Calculated properties

With r²SCAN+rVV10 on r²SCAN geometries, we obtain for (-111) cleavage through a layer of interstitial H in monoclinic HfO2 (hafnium dioxide) in P2_1/c (baddeleyite structure (a < b < c, β = 100°), 4.57 H per nm², i.e. 2 per primitive planar cell, neutral cell, fracture between layers 0.67 Å apart, O termination on both halves) (remark: not checked against measurements) a rigid ΔW_sep per H atom (doped minus pure crystal) of -0.43 eV, a critical stress σc for rigid cleavage, estimated at the r²SCAN peak-stress opening of 27.2 GPa and a relative change in peak traction compared with the pure crystal, estimated at the r2SCAN peak opening of -10.1 %.

With r²SCAN, we obtain for (111) cleavage through a layer of interstitial H in cubic Ir (iridium) in Fm-3m (7.82 H atoms/nm² (1 per 2 primitive surface cells), charge-neutral supercell, cleaved between atomic layers 2.22 Å apart) (remark: not checked against measurements) a rigid ΔW_sep per H atom (doped minus pure crystal) of -1.36 eV, a theoretical cohesive strength for rigid-block separation of 30.4 GPa and a relative shift of the maximum traction from the pure-crystal value of -28.3 %.